Calculated properties

r²SCAN+rVV10 predicts that tetragonal Cs2RbTl2Br7 (I4/mmm, No. 139) has a volume-normalized absorption cross section of a small nanosphere in water (400–700 nm) of 7.3 μm²/μm³ and a volume-normalized absorption cross section of a small nanosphere in water (700–1350 nm) of 16 μm²/μm³.

r²SCAN gives A15 Mo3Al a volume-normalized absorption cross section of a small nanosphere in water (400–700 nm) of 9.2 μm²/μm³ and a volume-normalized absorption cross section of a small nanosphere in water (700–1350 nm) of 3.4 μm²/μm³.

r²SCAN predicts that orthorhombic Y3Tl5 (Cmcm, No. 63) has a volume-normalized absorption cross section of a small nanosphere in water (400–700 nm) of 15 μm²/μm³ and a volume-normalized absorption cross section of a small nanosphere in water (700–1350 nm) of 4.3 μm²/μm³.

r²SCAN gives trigonal CaLaCu2Ga2 (P-3m1, No. 164) a volume-normalized absorption cross section of a small nanosphere in water (400–700 nm) of 31 μm²/μm³ and a volume-normalized absorption cross section of a small nanosphere in water (700–1350 nm) of 5.1 μm²/μm³.

r²SCAN gives hexagonal ScVB4 (P6/mmm, No. 191) a volume-normalized absorption cross section of a small nanosphere in water (400–700 nm) of 15 μm²/μm³ and a volume-normalized absorption cross section of a small nanosphere in water (700–1350 nm) of 4.6 μm²/μm³.

r²SCAN+rVV10 gives rhombohedral La2PtTe (R3m, No. 160) a volume-normalized absorption cross section of a small nanosphere in water (400–700 nm) of 10 μm²/μm³ and a volume-normalized absorption cross section of a small nanosphere in water (700–1350 nm) of 12 μm²/μm³.

r²SCAN predicts that tetragonal Sr2Pd4GaSi3 (P-4m2, No. 115) has a volume-normalized absorption cross section of a small nanosphere in water (400–700 nm) of 38 μm²/μm³ and a volume-normalized absorption cross section of a small nanosphere in water (700–1350 nm) of 4.6 μm²/μm³.

r²SCAN predicts that tetragonal Pd4Pt5Zn (P4/mmm, No. 123) has a volume-normalized absorption cross section of a small nanosphere in water (400–700 nm) of 13 μm²/μm³ and a volume-normalized absorption cross section of a small nanosphere in water (700–1350 nm) of 2.5 μm²/μm³.

r²SCAN predicts that Zr2Co3Zn (R-3m) has a volume-normalized absorption cross section of a small nanosphere in water (400–700 nm) of 13 μm²/μm³ and a volume-normalized absorption cross section of a small nanosphere in water (700–1350 nm) of 4.1 μm²/μm³.

r²SCAN predicts that Au2PdGa (Fmmm) has a volume-normalized absorption cross section of a small nanosphere in water (400–700 nm) of 19 μm²/μm³ and a volume-normalized absorption cross section of a small nanosphere in water (700–1350 nm) of 4.0 μm²/μm³.

r²SCAN predicts that Nb2Pd9Zn (P4/mmm) has a volume-normalized absorption cross section of a small nanosphere in water (400–700 nm) of 8.6 μm²/μm³ and a volume-normalized absorption cross section of a small nanosphere in water (700–1350 nm) of 2.3 μm²/μm³.

r²SCAN gives Hf2AsPS2 (Imm2) a volume-normalized absorption cross section of a small nanosphere in water (400–700 nm) of 6.9 μm²/μm³ and a volume-normalized absorption cross section of a small nanosphere in water (700–1350 nm) of 6.2 μm²/μm³.

r²SCAN gives ScGa2Al3 (C2/c) a volume-normalized absorption cross section of a small nanosphere in water (400–700 nm) of 7.9 μm²/μm³ and a volume-normalized absorption cross section of a small nanosphere in water (700–1350 nm) of 2.7 μm²/μm³.

r²SCAN predicts that rhombohedral V3W3Al2 (R32, No. 155) has a volume-normalized absorption cross section of a small nanosphere in water (400–700 nm) of 9.9 μm²/μm³ and a volume-normalized absorption cross section of a small nanosphere in water (700–1350 nm) of 3.5 μm²/μm³.

r²SCAN+rVV10 gives tetragonal RhAuBi4 (P4/mmm, No. 123) a volume-normalized absorption cross section of a small nanosphere in water (400–700 nm) of 13 μm²/μm³ and a volume-normalized absorption cross section of a small nanosphere in water (700–1350 nm) of 4.9 μm²/μm³.

r²SCAN gives orthorhombic LaYAg4 (Cmmm, No. 65) a volume-normalized absorption cross section of a small nanosphere in water (400–700 nm) of 23 μm²/μm³ and a volume-normalized absorption cross section of a small nanosphere in water (700–1350 nm) of 6.1 μm²/μm³.

r²SCAN predicts that monoclinic SrRuSi2 (P21/m, No. 11) has a volume-normalized absorption cross section of a small nanosphere in water (400–700 nm) of 16 μm²/μm³ and a volume-normalized absorption cross section of a small nanosphere in water (700–1350 nm) of 9.0 μm²/μm³.

r²SCAN predicts that orthorhombic Y2Pd3Ge5 (Ibam, No. 72) has a volume-normalized absorption cross section of a small nanosphere in water (400–700 nm) of 16 μm²/μm³ and a volume-normalized absorption cross section of a small nanosphere in water (700–1350 nm) of 5.3 μm²/μm³.

r²SCAN predicts that CrMnSb2 (P-3m1) has a volume-normalized absorption cross section of a small nanosphere in water (400–700 nm) of 16 μm²/μm³ and a volume-normalized absorption cross section of a small nanosphere in water (700–1350 nm) of 7.4 μm²/μm³.

r²SCAN gives ScCo2B4 (Immm) a volume-normalized absorption cross section of a small nanosphere in water (400–700 nm) of 14 μm²/μm³ and a volume-normalized absorption cross section of a small nanosphere in water (700–1350 nm) of 5.1 μm²/μm³.

r²SCAN gives orthorhombic La6Ag5In (Cmmm, No. 65) a volume-normalized absorption cross section of a small nanosphere in water (400–700 nm) of 25 μm²/μm³ and a volume-normalized absorption cross section of a small nanosphere in water (700–1350 nm) of 6.5 μm²/μm³.

r²SCAN predicts that monoclinic Ti2Nb3Si4 (P21/c, No. 14) has a volume-normalized absorption cross section of a small nanosphere in water (400–700 nm) of 14 μm²/μm³ and a volume-normalized absorption cross section of a small nanosphere in water (700–1350 nm) of 5.2 μm²/μm³.

r²SCAN predicts that cubic Rh2NiSi (Fm-3m, No. 225) has a volume-normalized absorption cross section of a small nanosphere in water (400–700 nm) of 13 μm²/μm³ and a volume-normalized absorption cross section of a small nanosphere in water (700–1350 nm) of 4.2 μm²/μm³.

r²SCAN predicts that monoclinic Ag2Sn3Se6 (C2/m, No. 12) has a volume-normalized absorption cross section of a small nanosphere in water (400–700 nm) of 11 μm²/μm³ and a volume-normalized absorption cross section of a small nanosphere in water (700–1350 nm) of 8.6 μm²/μm³.